Relaxed structures from a DFT study of an O vacancy holding one H in amorphous In-Ge oxide (In:Ge = 5:1)

They can include metastable forms and reference structures, such as a clean host or a free molecule. Learned potentials proposed many of the starting structures, and made any amorphous part.

A periodic cell (Ge10HIn50O94, charge +1), relaxed in r2SCAN:
155
Lattice="12.6185 0 0 0 12.6185 0 0 0 12.6185" pbc="T T T"
In 1.871 6.272 0.012
O 11.125 2.911 0.143
O 11.093 9.657 0.076
O 2.977 12.078 0.186
O 4.817 1.26 0.27
In 4.562 8.361 0.309
O 8.73 4.636 0.362
In 7.883 6.763 0.608
O 6.655 8.425 0.852
In 7.515 10.371 0.968
O 0.404 12.264 1.027
In 5.039 5.052 1.134
In 11.16 7.804 1.159
O 6.005 11.822 1.151
In 12.428 1.746 1.287
O 3.612 6.681 1.267
In 11.206 11.315 1.355
O 11.168 5.6 1.566
O 1.979 1.904 1.741
In 6.34 1.239 1.788
O 8.456 1.9 1.874
O 9.201 11.163 2.042
O 6.05 3.371 2.091
O 1.382 5.371 2.051
O 0.329 7.908 2.223
O 4.472 9.156 2.242
In 2.229 12.367 2.241
O 6.906 5.979 2.275
In 8.037 4.045 2.371
O 9.526 7.82 2.535
Ge 12.371 5.115 2.72
O 1.837 10.341 2.785
O 3.791 4.29 2.874
O 11.397 0.737 3.007
O 12.538 3.332 2.99
In 6.152 7.888 3.106
O 7.242 9.685 3.124
O 11.624 10.15 3.143
In 9.298 0.484 3.294
In 2.033 3.189 3.422
In 2.878 6.333 3.405
Ge 0.625 9.155 3.362
O 3.858 11.57 3.54
O 7.227 0.101 3.555
O 5.053 1.5 3.561
Ge 3.448 9.715 3.552
In 9.32 9.668 3.578
Ge 4.988 3.266 3.748
O 9.277 4.62 3.845
O 4.84 6.61 4.028
In 5.996 11.104 4.028
O 1.812 0.884 4.134
O 11.815 6.057 4.091
O 2.34 8.3 4.053
In 9.69 6.591 4.334
O 6.302 3.862 4.736
O 4.827 9.43 4.743
In 12.466 1.403 4.762
O 8.879 1.918 4.809
O 9.637 11.472 4.772
O 1.616 4.961 4.862
O 7.567 7.114 4.92
O 3.527 2.831 4.967
O 0.386 9.476 5.101
In 3.696 0.605 5.246
In 6.953 1.373 5.278
In 11.595 10.924 5.252
O 9.669 8.532 5.424
In 5.972 5.81 5.598
In 9.628 3.626 5.671
O 5.48 12.166 5.748
O 11.665 2.979 5.845
In 12.435 5.634 6.038
O 7.367 9.934 5.994
O 12.406 12.525 6.168
O 10.175 5.652 6.303
Ge 7.861 8.253 6.302
In 2.659 3.988 6.504
O 4.079 5.549 6.468
O 5.523 1.933 6.639
In 1.522 8.919 6.74
O 3.065 10.557 6.671
In 8.813 11.209 6.715
O 1.351 2.318 6.818
O 12.562 7.537 6.905
In 4.954 9.567 6.858
O 6.179 7.803 7.035
O 7.951 0.364 7.078
O 10.717 10.542 7.274
O 6.742 5.148 7.447
O 3.321 8.108 7.367
Ge 12.384 2.744 7.601
In 10.797 8.389 7.588
O 3.542 0.213 7.703
O 9.04 3.369 7.696
In 5.788 0.116 7.835
O 12.064 4.53 7.835
Ge 3.412 6.447 7.817
O 8.732 7.982 7.833
O 1.837 5.66 7.867
In 5.876 3.389 8.042
O 0.889 10.508 8
O 11.231 1.46 8.177
O 3.679 3.466 8.297
Ge 2.535 11.3 8.254
In 12.108 12.076 8.287
O 5.949 10.725 8.354
In 9.94 5.082 8.517
In 8.951 1.506 8.663
In 2.49 1.749 8.816
In 6.49 6.664 8.881
O 6.738 1.596 9.067
O 0.648 2.701 9.23
O 10.933 6.894 9.153
O 4.391 6.27 9.265
H 9.153 12.18 9.327
O 3.291 10.113 9.441
O 1.679 12.482 9.402
In 0.313 5.867 9.473
O 1.024 8.048 9.613
O 8.313 5.718 9.844
O 10.401 9.405 9.919
O 5.745 3.896 10.115
In 9.054 7.806 10.205
O 6.981 8.246 10.15
In 3.676 4.454 10.331
O 11.793 12.054 10.348
O 11.321 4.554 10.374
Ge 2.282 9.039 10.414
In 6.279 10.258 10.352
O 9.721 2.165 10.482
O 3.575 2.155 10.57
In 11.808 2.409 10.672
O 1.768 5.223 10.818
O 5.445 12.295 10.834
In 5.683 1.767 10.894
In 9.901 11.306 10.93
In 12.089 8.78 11.002
In 7.406 4.394 11.282
O 1.169 10.037 11.371
O 3.04 7.926 11.543
In 1.017 12.134 11.501
O 8.015 10.581 11.56
O 0.839 1.641 11.868
O 7.276 2.421 12.045
O 4.898 10.154 11.965
O 12.469 6.977 12.127
In 10.709 5.096 12.244
O 6.212 5.869 12.187
O 9.648 7.128 12.167
Ge 4.732 11.941 12.448
In 9.238 1.845 12.507
In 2.883 2.207 12.524
O 3.599 4.197 12.478
O 10.219 0.008 12.583

A periodic cell (Ge10HIn50O94, charge +1), relaxed in HSE06:
155
Lattice="12.6185 0 0 0 12.6185 0 0 0 12.6185" pbc="T T T"
In 1.861 6.324 0.009
O 11.087 9.637 0.116
O 11.107 2.892 0.156
O 2.998 12.111 0.186
O 4.853 1.267 0.261
In 4.556 8.392 0.328
O 8.716 4.635 0.358
In 7.853 6.759 0.57
O 6.659 8.431 0.845
In 7.515 10.375 0.968
O 0.381 12.277 1.023
In 5.034 5.043 1.107
O 6.023 11.831 1.142
O 3.632 6.681 1.242
In 11.162 7.797 1.175
In 12.436 1.76 1.299
In 11.191 11.31 1.347
O 11.199 5.603 1.557
O 1.989 1.901 1.735
In 6.34 1.232 1.804
O 8.435 1.881 1.852
O 6.059 3.383 2.088
O 1.4 5.428 2.055
O 9.195 11.157 2.056
O 6.905 5.99 2.247
In 2.219 12.36 2.213
In 8.039 4.048 2.349
O 0.303 7.918 2.263
O 4.495 9.144 2.263
O 9.557 7.824 2.567
Ge 12.399 5.138 2.719
O 1.858 10.346 2.771
O 3.795 4.302 2.867
O 11.382 0.779 3.009
O 12.579 3.36 2.951
In 6.173 7.87 3.094
O 7.242 9.672 3.135
O 11.651 10.185 3.155
In 9.289 0.486 3.296
In 2.042 3.2 3.407
In 2.9 6.353 3.39
Ge 0.641 9.178 3.363
O 5.051 1.528 3.531
O 3.874 11.575 3.512
O 7.219 0.099 3.587
Ge 3.463 9.725 3.55
In 9.322 9.665 3.58
Ge 4.994 3.289 3.733
O 9.245 4.622 3.843
O 4.845 6.632 4.036
O 2.356 8.311 4.015
O 1.813 0.876 4.112
O 11.808 6.022 4.103
In 6.021 11.083 4.074
In 9.689 6.582 4.339
O 6.273 3.892 4.738
In 12.477 1.361 4.765
O 8.87 1.922 4.799
O 4.806 9.464 4.773
O 9.65 11.465 4.77
O 3.522 2.831 4.943
O 1.617 4.956 4.87
O 7.559 7.107 4.937
In 3.725 0.62 5.124
O 0.432 9.502 5.099
In 6.971 1.367 5.307
In 11.595 10.897 5.26
O 9.656 8.526 5.417
In 9.665 3.613 5.644
In 5.953 5.818 5.609
O 5.453 12.2 5.74
O 11.68 2.941 5.828
In 12.451 5.649 6.049
O 7.384 9.942 6.005
O 12.411 12.492 6.158
O 10.19 5.634 6.284
Ge 7.857 8.257 6.298
In 2.655 3.974 6.496
O 4.055 5.549 6.472
O 5.538 1.942 6.636
O 3.068 10.56 6.726
In 8.831 11.211 6.706
O 1.357 2.315 6.839
In 1.513 8.948 6.772
O 12.551 7.563 6.883
In 4.922 9.548 6.89
O 6.177 7.817 7.039
O 7.959 0.35 7.084
O 10.714 10.521 7.273
O 3.293 8.094 7.377
O 6.699 5.147 7.459
Ge 12.378 2.726 7.593
In 10.785 8.377 7.585
O 9.073 3.367 7.671
In 5.771 0.112 7.835
O 3.577 0.19 7.831
O 12.057 4.509 7.825
Ge 3.39 6.435 7.824
O 8.733 7.961 7.814
O 1.814 5.661 7.879
In 5.843 3.386 8.045
O 0.899 10.52 8.025
O 11.23 1.428 8.13
O 3.656 3.468 8.3
Ge 2.546 11.311 8.3
In 12.116 12.073 8.29
O 5.93 10.719 8.362
In 9.941 5.085 8.475
In 8.959 1.519 8.652
In 2.481 1.747 8.83
In 6.475 6.668 8.874
O 6.737 1.594 9.048
O 10.93 6.867 9.121
O 0.624 2.677 9.227
O 4.381 6.258 9.258
H 9.135 12.159 9.307
O 1.636 12.494 9.411
In 0.309 5.874 9.492
O 3.268 10.115 9.48
O 1.002 8.065 9.652
O 8.317 5.698 9.823
O 10.382 9.37 9.947
O 5.731 3.882 10.111
O 6.994 8.235 10.132
In 9.057 7.77 10.198
In 3.672 4.445 10.341
O 11.777 11.96 10.337
O 11.347 4.58 10.418
Ge 2.256 9.055 10.443
In 6.282 10.252 10.353
O 9.773 2.126 10.464
O 3.574 2.148 10.572
In 11.826 2.467 10.7
O 1.784 5.259 10.83
O 5.465 12.296 10.844
In 5.691 1.761 10.879
In 9.864 11.302 10.896
In 12.079 8.82 11.035
In 7.405 4.387 11.255
O 1.161 10.059 11.402
In 0.973 12.148 11.491
O 3.027 7.963 11.574
O 8 10.576 11.563
O 0.832 1.645 11.878
O 7.319 2.422 11.97
O 4.911 10.165 11.973
O 12.479 7.026 12.146
O 6.217 5.841 12.17
O 9.63 7.108 12.168
In 10.678 5.089 12.267
Ge 4.752 11.952 12.45
In 9.242 1.812 12.485
In 2.904 2.179 12.525
O 3.62 4.16 12.47
O 10.179 12.584 12.566

A periodic cell (Ge10HIn50O94, charge -1), relaxed in r2SCAN:
155
Lattice="12.6185 0 0 0 12.6185 0 0 0 12.6185" pbc="T T T"
In 1.92 6.178 0.017
O 11.189 2.941 0.095
O 10.511 0.178 0.246
O 11.108 9.72 0.179
O 4.811 1.263 0.279
O 8.777 4.579 0.284
In 7.922 6.804 0.279
In 4.568 8.308 0.296
O 2.976 12.088 0.265
O 6.707 8.449 0.699
In 7.601 10.383 0.874
In 5.104 5.063 1.11
O 6.105 11.859 1.088
O 0.475 12.219 1.099
In 12.397 1.67 1.242
In 11.153 7.808 1.25
O 3.649 6.646 1.258
O 11.132 5.551 1.617
In 11.323 11.293 1.624
In 6.424 1.292 1.729
O 1.986 1.887 1.767
O 8.536 1.955 1.934
O 1.383 5.329 2.046
O 6.116 3.425 2.064
O 7.038 6.043 2.077
O 9.243 11.184 2.096
O 4.537 9.105 2.211
In 8.116 4.127 2.322
O 0.295 7.874 2.33
In 2.247 12.366 2.298
Ge 12.369 5.062 2.72
O 9.582 7.895 2.669
O 3.799 4.256 2.836
O 1.851 10.285 2.753
O 12.529 3.282 2.995
In 6.259 7.843 3.005
O 7.226 9.704 3.026
O 11.433 0.661 3.069
O 11.661 10.075 3.31
In 9.328 0.472 3.372
O 5.035 1.498 3.436
In 2.028 3.165 3.423
In 2.928 6.277 3.399
O 7.245 0.141 3.549
Ge 0.701 9.098 3.478
Ge 3.47 9.682 3.475
O 3.881 11.541 3.478
Ge 5.007 3.241 3.691
In 9.248 9.714 3.68
O 9.213 4.651 3.932
O 4.932 6.542 3.908
O 2.393 8.233 3.976
In 6.025 11.109 4.023
O 11.817 5.967 4.118
O 1.78 0.844 4.188
In 9.72 6.602 4.363
O 6.309 3.826 4.704
O 4.799 9.437 4.696
In 12.435 1.394 4.823
O 1.674 4.925 4.839
O 8.964 1.94 4.864
O 3.554 2.8 4.936
O 7.54 7.113 4.85
O 9.61 11.44 4.899
O 0.616 9.603 5.193
In 3.654 0.613 5.252
In 7.004 1.414 5.26
In 11.605 10.857 5.34
O 9.608 8.479 5.492
In 5.997 5.784 5.56
In 9.663 3.674 5.745
O 5.435 12.223 5.676
O 11.715 3.045 5.865
O 7.325 9.929 5.862
In 12.51 5.593 6.027
Ge 7.769 8.252 6.247
O 12.197 12.568 6.257
O 4.092 5.587 6.39
O 10.203 5.725 6.39
In 2.748 3.97 6.493
O 5.577 1.992 6.629
O 1.397 2.345 6.819
O 12.531 7.527 6.78
In 4.815 9.499 6.757
O 2.958 10.536 6.793
In 8.757 11.093 6.947
O 7.901 0.355 6.999
O 6.104 7.797 6.968
In 1.382 8.958 7.056
O 10.806 10.295 7.237
O 6.775 5.179 7.413
O 3.263 8.086 7.375
In 10.672 8.142 7.497
O 3.45 0.298 7.582
Ge 12.481 2.813 7.641
In 5.797 0.156 7.738
O 9.039 3.401 7.745
O 12.113 4.572 7.835
O 1.913 5.626 7.844
Ge 3.488 6.434 7.808
O 8.558 7.859 7.831
In 5.983 3.409 8.056
O 0.835 10.727 8.166
O 5.619 10.777 8.211
O 11.329 1.631 8.289
O 3.77 3.473 8.283
Ge 2.518 11.394 8.317
In 11.763 12.02 8.332
In 8.989 1.485 8.595
In 9.932 5.122 8.68
H 9.808 12.363 8.699
In 2.546 1.785 8.861
In 6.707 6.74 8.881
O 6.77 1.522 9.076
O 4.51 6.242 9.222
O 11.113 6.91 9.197
O 0.766 2.797 9.277
In 0.389 5.752 9.44
O 0.979 8.013 9.504
In 8.305 9.77 9.507
O 3.185 10.005 9.532
O 2.086 12.489 9.687
O 8.255 5.604 9.886
O 10.435 9.667 9.939
O 6.626 8.525 10.032
O 5.787 3.788 10.132
In 5.285 10.164 10.128
In 3.768 4.466 10.325
O 11.305 4.469 10.337
O 11.874 12.385 10.431
O 9.677 2.006 10.511
Ge 2.049 8.992 10.506
O 3.617 2.226 10.605
In 11.816 2.222 10.602
O 1.854 5.22 10.782
O 5.269 12.245 10.824
In 5.694 1.695 10.883
In 11.667 8.329 10.884
In 7.439 4.274 11.271
O 0.901 9.982 11.357
In 10.334 11.255 11.392
O 8.292 10.751 11.541
O 2.945 7.93 11.593
In 1.115 12.08 11.572
O 0.885 1.617 11.903
O 7.259 2.296 12.133
O 6.205 5.83 12.076
O 4.739 10.176 12.105
In 10.792 5.112 12.228
O 12.513 6.846 12.154
O 9.858 7.135 12.254
In 2.876 2.235 12.542
O 3.602 4.233 12.496
Ge 4.721 11.98 12.524
In 9.298 1.886 12.562

A periodic cell (Ge10HIn50O94, charge -1), relaxed in HSE06:
155
Lattice="12.6185 0 0 0 12.6185 0 0 0 12.6185" pbc="T T T"
In 1.919 6.207 0.02
O 11.164 2.883 0.125
O 11.104 9.652 0.136
O 10.476 0.069 0.164
O 4.891 1.282 0.285
O 8.775 4.612 0.291
In 7.915 6.792 0.277
In 4.568 8.323 0.301
O 3.007 12.213 0.262
O 6.72 8.46 0.648
In 7.626 10.376 0.853
In 5.121 5.042 1.083
O 6.146 11.855 1.055
O 0.467 12.256 1.117
O 3.674 6.626 1.23
In 12.427 1.692 1.266
In 11.15 7.769 1.286
In 11.318 11.268 1.551
O 11.155 5.522 1.659
In 6.434 1.275 1.776
O 1.999 1.918 1.765
O 8.524 1.91 1.887
O 6.148 3.434 2.084
O 1.405 5.365 2.081
O 7.022 6.055 2.067
O 9.252 11.143 2.084
O 4.551 9.05 2.225
In 8.143 4.121 2.298
O 0.301 7.895 2.312
In 2.257 12.381 2.298
O 9.609 7.884 2.706
O 1.869 10.31 2.748
O 3.833 4.282 2.832
Ge 12.401 5.091 2.771
O 12.579 3.315 3.019
In 6.267 7.82 3.014
O 7.217 9.678 3.027
O 11.417 0.716 3.056
O 11.694 10.117 3.263
In 9.327 0.462 3.363
In 2.059 3.218 3.404
In 2.948 6.313 3.392
Ge 0.708 9.129 3.438
O 3.929 11.526 3.387
O 7.253 0.093 3.539
O 5.123 1.551 3.518
Ge 3.486 9.698 3.451
Ge 5.037 3.298 3.71
In 9.229 9.702 3.682
O 9.225 4.652 3.905
O 2.395 8.263 3.943
O 4.923 6.579 3.953
In 6.021 11.09 4.031
O 11.831 6.008 4.148
O 1.829 0.846 4.182
In 9.714 6.596 4.407
O 6.288 3.901 4.745
O 4.771 9.467 4.711
In 12.475 1.379 4.792
O 8.895 1.955 4.808
O 3.544 2.854 4.925
O 1.663 4.984 4.86
O 7.545 7.11 4.875
O 9.609 11.433 4.876
In 6.966 1.386 5.235
O 0.573 9.569 5.159
In 3.662 0.697 5.305
In 11.585 10.845 5.31
O 9.598 8.5 5.506
In 5.978 5.827 5.606
In 9.678 3.637 5.706
O 5.409 12.237 5.654
O 11.702 2.97 5.858
O 7.321 9.93 5.874
In 12.478 5.699 6.079
O 12.244 12.539 6.196
Ge 7.804 8.261 6.251
O 4.074 5.611 6.436
O 10.203 5.653 6.36
In 2.716 4.016 6.489
O 5.552 1.983 6.617
O 1.412 2.367 6.805
In 4.808 9.479 6.764
O 2.96 10.53 6.799
O 12.477 7.612 6.882
In 8.738 11.11 6.944
O 7.878 0.356 6.965
O 6.121 7.807 6.973
In 1.393 8.994 6.99
O 10.793 10.381 7.231
O 6.736 5.173 7.445
O 3.237 8.093 7.407
O 3.427 0.301 7.568
Ge 12.485 2.804 7.604
In 5.799 0.145 7.716
O 9.079 3.373 7.722
In 10.675 8.298 7.715
O 12.125 4.556 7.815
O 8.574 7.845 7.829
O 1.885 5.666 7.876
Ge 3.468 6.446 7.852
In 5.929 3.404 8.043
O 0.832 10.72 8.143
O 5.536 10.792 8.221
O 11.366 1.604 8.266
O 3.736 3.49 8.281
Ge 2.507 11.384 8.315
In 11.8 12.063 8.276
In 8.979 1.483 8.593
In 9.926 5.098 8.643
H 9.77 12.392 8.693
In 2.547 1.79 8.853
In 6.703 6.744 8.883
O 6.756 1.516 9.046
O 4.498 6.241 9.248
O 11.099 6.818 9.202
O 0.764 2.794 9.254
In 0.386 5.694 9.478
In 8.226 9.811 9.482
O 3.118 9.987 9.544
O 0.848 8.016 9.709
O 2.075 12.499 9.658
O 8.259 5.592 9.856
O 10.399 9.493 9.855
O 6.565 8.554 9.988
O 5.786 3.776 10.118
In 5.199 10.162 10.13
In 3.78 4.446 10.344
O 11.324 4.448 10.375
O 11.872 12.309 10.377
O 9.719 2.002 10.489
O 3.632 2.193 10.597
In 11.827 2.241 10.587
Ge 1.982 9.026 10.589
O 1.88 5.218 10.807
O 5.292 12.242 10.835
In 5.72 1.693 10.869
In 11.525 8.148 10.932
In 7.462 4.272 11.241
In 10.376 11.149 11.307
O 0.995 10.085 11.507
O 8.34 10.69 11.516
O 2.926 7.952 11.627
In 1.116 12.133 11.558
O 0.878 1.631 11.895
O 7.323 2.316 12.043
O 6.235 5.801 12.066
O 4.682 10.198 12.115
O 12.492 6.761 12.216
In 10.806 5.049 12.283
O 9.869 7.101 12.272
In 9.307 1.787 12.522
In 2.916 2.187 12.542
O 3.647 4.175 12.492
Ge 4.747 11.999 12.527

A periodic cell (Ge10HIn50O94, charge +1), relaxed in r2SCAN:
155
Lattice="12.6185 0 0 0 12.6185 0 0 0 12.6185" pbc="T T T"
O 10.925 2.735 0.042
O 11.158 9.661 0.019
O 10.582 0.048 0.148
In 4.832 8.196 0.164
O 3.01 12.184 0.189
H 7.741 0.201 0.275
O 4.918 1.305 0.274
O 8.565 4.859 0.514
O 6.913 8.602 0.555
In 8.057 6.932 0.945
In 7.56 10.556 0.853
In 11.246 7.729 1.08
O 0.49 12.176 1.067
In 12.32 1.615 1.205
In 4.977 5.093 1.152
O 3.569 6.702 1.299
O 5.825 11.707 1.333
O 11.208 5.512 1.437
In 11.326 11.198 1.462
O 1.961 1.876 1.742
In 6.436 1.192 1.757
O 8.478 2.032 1.98
O 5.996 3.385 1.988
O 9.254 11.124 1.996
O 1.363 5.268 2.07
O 4.527 9.077 2.138
O 0.28 7.796 2.331
In 2.219 12.362 2.276
O 6.776 6.089 2.359
In 7.929 4.093 2.455
O 9.544 7.74 2.48
Ge 12.328 5.036 2.682
O 1.835 10.256 2.667
O 3.756 4.267 2.857
O 11.421 0.671 3.03
O 12.459 3.252 2.962
O 7.212 9.666 3.065
O 11.637 10.036 3.201
In 9.342 0.524 3.324
In 6.037 7.934 3.278
In 1.978 3.182 3.381
In 2.838 6.292 3.386
Ge 0.678 9.084 3.398
Ge 3.451 9.66 3.412
O 7.299 0.087 3.516
O 5.12 1.465 3.51
In 9.262 9.634 3.515
O 3.796 11.532 3.52
Ge 4.954 3.219 3.664
O 9.181 4.636 3.942
In 5.942 11.161 3.854
O 2.364 8.266 3.985
O 11.763 5.939 4.079
O 4.759 6.576 4.133
O 1.765 0.842 4.171
In 9.707 6.589 4.385
O 6.335 3.802 4.596
O 4.839 9.445 4.643
O 9.654 11.441 4.718
In 12.427 1.434 4.773
O 3.522 2.76 4.912
O 1.596 4.906 4.867
O 7.569 7.104 4.914
O 8.896 1.848 4.965
O 0.53 9.543 5.13
In 6.884 1.433 5.162
In 3.611 0.539 5.291
In 11.588 10.838 5.254
O 9.64 8.554 5.355
In 6.038 5.723 5.547
In 9.609 3.637 5.749
O 5.509 12.231 5.652
O 11.654 3.005 5.908
O 7.338 9.929 5.963
In 12.423 5.634 6.055
O 12.264 12.535 6.141
Ge 7.885 8.263 6.278
O 10.197 5.667 6.37
In 2.664 3.921 6.472
O 4.2 5.365 6.485
O 5.591 2.02 6.631
In 8.794 11.208 6.608
O 3.104 10.585 6.703
In 4.983 9.595 6.772
O 1.324 2.306 6.891
O 12.503 7.584 6.93
In 1.508 8.948 6.876
O 6.182 7.831 6.982
O 3.365 8.066 7.113
O 7.999 0.273 7.31
O 10.684 10.539 7.291
O 6.815 5.167 7.422
O 3.506 0.303 7.613
Ge 12.372 2.776 7.679
O 1.893 5.711 7.698
Ge 3.503 6.444 7.677
In 5.79 0.202 7.771
O 9.008 3.465 7.774
O 8.722 7.989 7.824
In 10.777 8.393 7.826
O 12.118 4.56 7.91
O 0.935 10.657 8.028
In 5.819 3.486 8.069
O 11.156 1.511 8.242
In 12.023 12.09 8.201
O 3.633 3.465 8.321
O 5.878 10.825 8.283
Ge 2.623 11.342 8.291
In 9.901 5.187 8.644
In 8.826 1.644 8.684
In 6.54 6.758 8.803
In 2.476 1.768 8.902
O 6.649 1.691 9.068
O 4.411 6.322 9.167
O 0.572 2.603 9.323
In 0.483 6.012 9.292
O 11.146 6.833 9.298
O 3.395 10.053 9.389
O 1.167 8.131 9.481
O 2.005 12.453 9.603
O 8.26 6.005 9.911
O 10.454 9.414 9.89
O 5.717 4.044 10.15
O 6.782 8.39 10.082
O 10.634 4.059 10.343
In 3.663 4.513 10.318
In 6.136 10.361 10.28
O 11.918 12.131 10.292
Ge 2.408 9.026 10.431
O 9.59 0.953 10.47
In 11.628 2.01 10.62
O 3.629 2.216 10.619
In 8.787 8.249 10.603
O 1.743 5.254 10.718
In 12.154 8.714 10.944
O 5.568 12.343 10.934
In 5.765 1.872 10.964
In 10.104 11.405 11.102
In 7.298 4.749 11.346
O 1.237 9.987 11.357
O 8.218 10.454 11.36
O 3.164 7.864 11.495
In 1.138 12.084 11.552
O 7.496 2.719 11.769
O 0.791 1.586 11.894
O 4.851 10.161 11.95
O 0.005 7.038 12.127
In 10.501 4.855 12.223
O 9.688 7.166 12.188
O 6.022 6.166 12.285
In 9.066 1.567 12.541
In 2.878 2.2 12.541
O 3.479 4.269 12.486
Ge 4.746 11.934 12.494
In 1.937 6.22 12.607

A periodic cell (Ge10HIn50O94, charge +1), relaxed in HSE06:
155
Lattice="12.6185 0 0 0 12.6185 0 0 0 12.6185" pbc="T T T"
O 10.947 2.845 0.075
In 4.892 8.14 0.124
O 11.207 9.677 0.113
O 4.933 1.287 0.245
O 3.017 12.2 0.184
O 10.61 0.17 0.275
H 7.744 0.34 0.297
O 7.106 8.614 0.29
O 8.536 4.909 0.505
In 7.59 10.574 0.879
In 8.143 6.974 1.023
In 4.918 5.095 1.113
In 11.291 7.76 1.123
O 0.496 12.194 1.072
In 12.293 1.621 1.21
O 3.539 6.696 1.281
O 5.858 11.701 1.282
O 11.2 5.553 1.436
In 11.343 11.231 1.524
In 6.474 1.213 1.693
O 1.982 1.864 1.754
O 5.973 3.445 1.943
O 8.479 2.095 2.035
O 9.274 11.138 2.038
O 1.346 5.292 2.066
O 4.593 9.017 2.087
O 6.764 6.155 2.31
In 2.227 12.357 2.261
In 7.895 4.139 2.442
O 0.27 7.775 2.418
O 9.571 7.747 2.509
O 1.854 10.24 2.618
Ge 12.319 5.037 2.661
O 3.705 4.258 2.823
O 12.465 3.259 2.905
O 7.202 9.642 2.991
O 11.408 0.683 3.062
O 11.689 10.054 3.234
In 6.022 7.909 3.329
Ge 3.485 9.648 3.314
In 9.339 0.535 3.37
O 5.157 1.501 3.428
In 1.944 3.186 3.378
In 2.823 6.292 3.361
Ge 0.719 9.094 3.41
O 3.83 11.489 3.43
O 7.301 0.082 3.465
In 9.241 9.64 3.521
Ge 4.917 3.235 3.596
In 5.952 11.171 3.82
O 2.422 8.278 3.924
O 9.105 4.628 3.974
O 11.734 5.873 4.085
O 4.745 6.525 4.121
O 1.775 0.769 4.18
In 9.704 6.558 4.406
O 6.283 3.8 4.55
O 4.861 9.448 4.583
O 9.681 11.422 4.747
In 12.448 1.311 4.81
O 3.516 2.735 4.878
O 1.586 4.892 4.873
O 7.534 7.089 4.888
In 6.789 1.51 5.028
O 8.827 1.801 5.033
O 0.579 9.494 5.146
In 3.561 0.529 5.334
O 9.606 8.534 5.302
In 11.583 10.717 5.306
In 6.023 5.693 5.552
O 5.493 12.3 5.579
In 9.622 3.589 5.75
O 11.633 2.875 5.889
O 7.363 9.931 5.929
In 12.404 5.651 6.058
Ge 7.872 8.256 6.227
O 12.286 12.418 6.161
O 10.197 5.604 6.352
In 2.662 3.916 6.461
O 4.186 5.361 6.475
In 8.826 11.171 6.619
O 5.678 2.036 6.651
In 4.921 9.547 6.692
O 3.076 10.565 6.705
O 1.343 2.279 6.87
O 6.165 7.844 6.943
In 1.467 8.915 6.944
O 12.448 7.587 6.955
O 3.337 8.052 7.139
O 10.691 10.457 7.319
O 6.807 5.164 7.41
O 8.079 0.096 7.576
O 3.492 0.302 7.58
Ge 12.382 2.724 7.643
In 5.875 0.219 7.716
O 1.924 5.714 7.723
Ge 3.536 6.43 7.694
O 8.689 7.879 7.742
O 9.061 3.425 7.792
O 12.164 4.503 7.845
In 10.721 8.345 7.972
In 5.835 3.497 8.103
O 0.962 10.645 8.072
O 11.196 1.45 8.233
O 5.724 10.844 8.159
In 12.012 12.038 8.221
O 3.64 3.451 8.306
Ge 2.636 11.346 8.275
In 8.868 1.627 8.727
In 9.862 5.167 8.658
In 6.66 6.825 8.765
In 2.492 1.757 8.895
O 6.675 1.693 9.078
O 4.489 6.307 9.145
O 0.589 2.585 9.294
In 0.482 5.988 9.265
O 11.16 6.726 9.271
O 3.407 10.033 9.424
O 1.138 8.139 9.5
O 2.058 12.439 9.612
O 8.204 5.906 9.904
O 10.42 9.323 9.941
O 6.798 8.539 9.993
In 5.659 10.286 10.108
O 5.676 3.991 10.183
In 3.65 4.503 10.308
O 11.949 11.99 10.304
O 10.708 4.137 10.366
O 9.713 1.097 10.54
Ge 2.377 9.002 10.453
O 3.61 2.203 10.621
In 11.677 2.197 10.664
O 1.746 5.273 10.701
In 8.651 8.57 10.937
O 5.503 12.293 10.897
In 5.764 1.849 10.95
In 12.132 8.767 11
In 10.151 11.599 11.191
In 7.231 4.773 11.36
O 1.253 9.99 11.379
O 3.182 7.851 11.474
O 8.396 10.621 11.519
In 1.147 12.091 11.551
O 7.475 2.745 11.787
O 0.771 1.592 11.901
O 4.788 10.128 11.984
In 10.471 4.972 12.211
O 5.908 6.189 12.25
O 0.027 7.09 12.156
O 9.709 7.211 12.212
In 2.877 2.189 12.544
O 3.44 4.251 12.469
Ge 4.747 11.927 12.487
In 9.099 1.707 12.594
In 1.931 6.233 12.586
